Compound, Case, Theory, Remark, Common logarithm of the reaction equilibrium constant at 25 °C
[SiO₂(OH)₂]²⁻(aq) + C₆H₆O₂(aq) ⇌ [SiO(C₆H₄O₂)(OH)₂]²⁻(aq) + H₂O, "ligand, in any protonation state: catecholate", r2SCAN-D4/SMD//B3LYP-D4 with no outer waters, "not checked against measurements, and ωB97M-V/SMD's mean absolute error on binding constants is 8.1 log units", 9.3
complexation of aqueous [Zr(OH)₄(H₂O)₂] by C₆H₈O₇ to form [Zr(C₆H₅O₇)(OH)(H₂O)₄] with loss of H₂O, "ligand, in any protonation state: citrate", LC-ωPBE-D3(BJ)/SMD//B3LYP-D4 with no outer waters, "not checked against measurements, and ωB97M-V/SMD's mean absolute error on binding constants is 8.1 log units", 11.6